DFT results

Task: estimate the harmonic transition-state theory on optB88-vdW//rev-vdW-DF2 result for the dissociation of adsorbed H2O into adsorbed OH and H on O-covered, Si-terminated tetragonal MoSi2(112) (7.3 O nm⁻²) (1.24 nm² cell) (remark: the same calculation in rev-vdW-DF2 missed its lab check on clean surfaces' barriers; the layer has a lower arrangement that the search missed; the barrier may be too high, as the path starts above the reactants' lowest state; the surface itself rearranges; counts from the reactant's rearranged layer; the top may be too high, as its layer is in a higher form than the reactant's; may include a further rebuilding of the surface; any barrier to entering the layer is left out).
Answer: log10 of the reaction probability per collision from the gas (300 °C, if the layer doesn't block it) -2.1

Task: estimate the r2SCAN+rVV10//rev-vdW-DF2 result for AlH(acac) adsorbed on Al-terminated θ-CuAl2(001) (acac: acetylacetonate) (remark: the same calculation in rev-vdW-DF2 missed its lab check; the surface itself rearranges).
Answer: formation energy (against Al(s), CH4(g), H2O(g) and H2(g)) 2.79 eV

Task: estimate the ωB97M-V/SMD//B3LYP-D4 with no outer waters result for the aqueous conversion of [As(C4H3O6)(OH)3]⁻ (octahedral, singlet, ligand bound by 2 alcohol O and 1 carboxyl O, protonated at carboxyl O) to [As(C4H4O6)(OH)4]⁻ (octahedral, singlet, ligand bound by 2 alcohol O, protonated at carboxyl O ×2) (balanced by liquid water; ligand, in any protonation state: L-tartrate) (remark: not checked against measurements).
Answer: standard Gibbs energy change at 25 °C 17.1 kJ/mol

Task: estimate the scalar-relativistic CCSD(T) result for the isolated neutral Fe–Os diatomic system (lowest electronic state found, relative to the separate atoms) (remark: not checked against measurements).
Answer: interaction energy (0.3 Å apart) 10791.6 eV and interaction energy (0.35 Å apart) 7143.0 eV

Q: What does B2GP-PLYP-D3(BJ)//ωB97X-D3(BJ) give for the gas-phase dissociative electron attachment e⁻ + Fe(CO)3(OH2) → Fe(CO)2(OH2)⁻ (as loosely held pieces) + CO (remark: not checked against measurements; spin-contaminated; a ground state's spin is unsure)?
A: The thermochemical threshold energy at 0 K is 1.11 eV.

Q: What does r2SCAN + transition-state theory with a kT/h prefactor give for an O vacancy near the interface of amorphous SiO2 on amorphous InGaZnO4 (1.6 Å into the amorphous SiO2 from interface 1, total charge +1, reaction: H in the O vacancy → the vacancy + H on a nearby anion) (remark: one path at one site in one model; may include a change elsewhere in the stack; not checked against measurements)?
A: The log10 of the zero-point-corrected forward rate per second (at 125 °C) is -12.1, the log10 of the zero-point-corrected forward rate per second (at 400 °C) is -1.6, the log10 of the zero-point-corrected reverse rate per second (at 125 °C) is -13.1 and the log10 of the zero-point-corrected reverse rate per second (at 400 °C) is -2.2.

Q: What does r2SCAN+rVV10 give for a 2-atom palladium nucleus on the clean TiN(100) surface (lowest form found, unreacted with the surface) (remark: this method missed its lab check; this method wrongly makes the bulk metal magnetic)?
A: The energy per atom relative to the bulk metal is 1.28 eV.

Q: What does r2SCAN+rVV10 give for wurtzite AlN with Ca on 8.33% of the cation sites and Hf on 8.33% of the cation sites ((0001) film at +2% biaxial strain, one quasi-random Al40Ca4Hf4N48 cell)?
A: The mean Bader charge of Al is 2.49 e, the mean Bader charge of Ca is 1.44 e, the mean Bader charge of Hf is 2.35 e and the mean Bader charge of N is -2.39 e.

Q: What does DFT-LDA give for the P21/c monoclinic phase of ZrO2 with Pb dopants at 9.38% of cation sites and charge-neutralizing O vacancies at 4.69% of sites (stress-free, one quasi-random Zr29Pb3O61 cell) (remark: not checked against measurements)?
A: The energy relative to the polar Pca21 phase is -5.4 meV per formula unit.

Task: estimate the r2SCAN+rVV10 result for a freestanding anatase (I41/amd) TiO2 (001) slab with 6 cation layers (bare) (remark: not checked against measurements).
Answer: effective coordination number in cation layer 1 (counted from the surface, mean of both faces) 4.2, effective coordination number in cation layer 2 (counted from the surface, mean of both faces) 6.0 and effective coordination number in cation layer 3 (counted from the surface, mean of both faces) 6.0

Q: What does CCSD(T)//ωB97X-D3(BJ) give for neutral loss of OH on electron ionization of gaseous SnF(OH)2 (products: SnF(OH)⁺ + OH + 2 e⁻) (remark: not checked against measurements)?
A: The thermochemical threshold energy at 0 K is 11.98 eV.

Task: estimate the PBE0-D3(BJ) result for gaseous [Li(NEt2)]2.
Answer: dipole moment 0.33 D, HOMO energy -4.98 eV, calculated HOMO-LUMO gap 4.43 eV, zero-point energy 728.0 kJ/mol, standard entropy at 298 K 538 J/(mol K) and harmonic wavenumber of the strongest infrared band 2896 cm-1

Q: What does transition-state theory on r2SCAN+rVV10 (no better than guessing on published processes) give for the initial uptake of tricarbonyl(trimethylenemethane)ruthenium after the inhibitor (dimethylamino)trimethylsilane (100 Pa; a layer with a one-molecule gap in each cell wherever it stays, which leaves NiSi(010) with none) on bare NiSi(010), in the setting Pnma, whose b is the shortest axis versus amorphous SiO2 with 4.1 OH per nm² (precursor at 10 Pa) (remark: this method missed its lab check on sticking probabilities; first steps on ideal surfaces, not a film's selectivity; one patch of a glass that a learned potential made; the limits are for a further step that takes 1 s or no time; the reference surface relaxed to a lower form; the slab has a lower form; this approach missed its lab check on selectivity; uptake on NiSi(010) may be too high; uptake on SiO2 is rough)?
A: The lower limit of log10 of the uptake rate on NiSi(010) over that on SiO2 (250 °C) is 15.7 and the upper limit of log10 of the uptake rate on NiSi(010) over that on SiO2 (250 °C) is 17.4.

Task: estimate the r²SCAN result for layered hexagonal phase of AlN with a scandium cation fraction of 25%, constrained to stay flat (clamped to the wurtzite phase's (0001) plane at -3% biaxial strain, one quasi-random Al36Sc12N48 cell) (remark: not checked against measurements).
Answer: lattice constant a 3.127 Å and lattice constant c 4.677 Å

Q: What does PBE0-D3(BJ)//ωB97X-D3(BJ) give for the reaction TeCl(NCO)(g) + e⁻ → TeCl⁺(g) + NCO⁻(g) + e⁻ (remark: not checked against measurements)?
A: The thermochemical threshold energy at 0 K is 7.91 eV.

Task: estimate the PBE0-D3(BJ)//ωB97X-D3(BJ) result for the Zn(GeH3)⁻ + Cl dissociation channel of electron attachment to an isolated Zn(GeH3)Cl molecule (remark: not checked against measurements).
Answer: thermochemical threshold energy at 0 K 3.02 eV